Simulation summary

Q: What does r²SCAN+rVV10 give for Ta_2 cluster on monolayer MoS₂ (lowest-energy structure found, unreacted with the surface) (remark: this method missed its lab check; a much lower form may have been missed; rests on an intact structure that is metastable against reacting with the surface)?
A: The −E_form per atom of the adsorbed cluster, relative to isolated adatoms (positive = stable) is 0.75 eV, the energy to remove one atom from the cluster as an isolated adatom is 1.50 eV, the formation energy per metal atom (reference: bulk metal) is 4.47 eV and the per-atom atomisation energy of the adsorbed cluster into gas-phase atoms, leaving the clean slab is 3.83 eV.

Task: estimate the RPBE result for a 4-atom iron nucleus on clean TiN(111) (Ti-terminated) (lowest-energy structure found, unreacted with the surface) (remark: the same calculation in r2SCAN+rVV10 missed its lab check; the slab's magnetism may be an artefact; its magnetic state differs between methods).
Answer: −E_form per atom of the adsorbed cluster, relative to isolated adatoms (positive = stable) 0.27 eV, formation energy per metal atom (reference: bulk metal) 0.37 eV, per-atom atomisation energy of the adsorbed cluster into gas-phase atoms, leaving the clean slab 3.90 eV and ΔE of fission into supported clusters of size 2 and 2 0.58 eV

Task: estimate the r²SCAN+rVV10 result for Al5 cluster on H-terminated Si(111) (one H per top Si atom) (lowest-energy structure found, unreacted with the surface) (remark: this method missed its lab check; a larger cell may hold a lower, longer shape; rests on an intact structure that is metastable against reacting with the surface; the heaped form may be barely stable, or a saddle).
Answer: −E_form per atom of the adsorbed cluster, relative to isolated adatoms (positive = stable) 1.16 eV, energy to remove one atom from the cluster as an isolated adatom 1.43 eV, formation energy per metal atom (reference: bulk metal) 1.76 eV, per-atom atomisation energy of the adsorbed cluster into gas-phase atoms, leaving the clean slab 1.98 eV and ΔE of fission into supported clusters of size 3 and 2 2.55 eV